Simulation summary

## SrRhSi2 [Cmcm], elements: metals
DFT-r2SCAN results
minimum site-exchange energy of two unlike atoms: 0.53 eV

## Ag₁₆TiSi₇S₂₄ [#1]
r2SCANh results
computed E_gap with SO coupling: 2.17 eV
density ρ: 4.38 g/cm^3
ΔE vs. competing phases: 15 meV atom⁻¹

## Co₇IrPd₂₄ [#221]
DFT-r2SCAN results
magnetic moment per atom: 0.75 μB/atom

## ZrVN [#129]
DFT-r2SCAN results
heat of formation: -1.36 eV per atom

## monoclinic InGaO₃ [#12]
r2SCAN+rVV10 results
bulk modulus B: 156 GPa

## CsZr2(AsO4)3 [R-3c]
a fit to the RPA's screening (on r2SCAN's bands) results
inverse range of the dielectric screening: 1.28 Å⁻¹

## BaBi₂Ta₂O₉ [#42]
DFT-HSE06 results
heat of formation: -2.40 eV per atom

## Ti₃GaC [#63], sulfur in an interstitial position (Sᵢ)
DFT-r2SCAN results
remark: with one C atom pushed out of its site
ΔV on adding one S atom: 15.9 Å^3

## La3CoO7 [Cmcm]
DFT-HSE06 results
computed band gap Eg: 0.36 eV

## Ta₁₁Ru₄ [#136]
DFT-r2SCAN results
density ρ: 15.71 g/cm^3
ΔE vs. competing phases: 29 meV atom⁻¹
cohesive energy of the solid: 7.76 eV per atom
density of states at the Fermi level: 0.56 per eV per atom

## GaSnF₅ [#15]
DFT-r2SCAN results
magnetic moment per atom: 0.00 μB/atom

## tetragonal Fe₂B(101) surface
RPBE results
specific surface energy: 2.37 J/m^2

## Ca5Tl2Bi6 [Pbam]
r2SCAN+rVV10 results
heat of formation: -0.70 eV per atom

## Zn₃O(SO₄)₂ [#63]
DFT-HSE06 results
magnetic moment per atom: 0.00 μB/atom

## CaSnGeO5 [C2/c]
DFT-HSE06 results
computed minimum direct band gap: 4.53 eV

## TiPd₄In₃ [#139], temperature: 1200
PET-MAD, by classical dynamics at 300 K results
αL(300 K) from MD with a universal MLIP: 14.7 ppm/°C